Calculated properties

Ba2Pd5Si4 [Cmce]
functional: r2SCAN meta-GGA
width of hyperbolic range: 0.00 eV
mean interband ε2 from 800 to 2500 nm: 23

CaZn10Ga2 [Fmmm]
functional: r2SCAN meta-GGA
width of hyperbolic range: 0.00 eV
mean interband ε2 from 800 to 2500 nm: 81

TaVAl$_2$ [I4/mmm, #139]
functional: r2SCAN meta-GGA
width of hyperbolic range: 0.00 eV
mean interband ε2 from 800 to 2500 nm: 43

Sc3NiAg [Fmmm]
functional: r2SCAN meta-GGA
width of hyperbolic range: 0.00 eV
mean interband ε2 from 800 to 2500 nm: 38

ScGa$_6$Al [P4/mmm, #123]
functional: r2SCAN meta-GGA
width of hyperbolic range: 0.00 eV
mean interband ε2 from 800 to 2500 nm: 101

LaAgBiO [P4/nmm, #129]
functional: r2SCAN meta-GGA
width of hyperbolic range: 0.66 eV
mean interband ε2 from 800 to 2500 nm: 4.3

Hf4ZrCu [P4/mmm]
functional: r2SCAN meta-GGA
width of hyperbolic range: 0.00 eV
mean interband ε2 from 800 to 2500 nm: 46

KPdF$_6$ [R$\bar{3}$m, #166]
functional: r2SCAN meta-GGA
width of hyperbolic range: 0.05 eV
mean interband ε2 from 800 to 2500 nm: 1.1